K0.5Na0.5SbO3/La0.5Bi0.5Al0.75In0.25O3 heterostructure on a (001) SrTiO3 substrate by a dielectric-dependent hybrid + spin-orbit coupling (remark: this method failed a lab check: barrier for electrons) => electron barrier from the first layer into the second 2.865 eV